Calculated properties

GLLB-SC run on orthorhombic As2O3 (Fdd2) finished: hole effective mass (harmonic mean over directions) = 1.417 m_0
LDA run on Ge2N2O (Cmc21), -2.4% biaxial strain in the (100) plane finished: hole effective mass (harmonic mean over directions) = 1.910 m_0
PBE+D3(BJ) run on trigonal ordered InSe0.5S0.5 (P-3m1), +0.5% biaxial strain in the (0001) plane finished: hole effective mass (harmonic mean over directions) = 0.169 m_0, ΔE vs. the undeformed cell = 0.178 meV/atom, avg. in-plane stress (+ = tension) = 0.405 GPa
PBE+D3(BJ) run on monoclinic ordered W0.5Mo0.5SSe (Pm) finished: hole effective mass (harmonic mean over directions) = 0.792 m_0